First-principles data

At the MACE-MPA-0 (machine-learned potential) level, Ti3GaAl2 (P2/m) shows a lowest q = 0 optical phonon frequency ν_opt (minus sign if imaginary) of 118.2 cm^-1.